Computed values

When cubic Zr₆InZn (Pm3̄) is calculated with DFT-PBEsol, the volume is 20.8 Å³ per atom.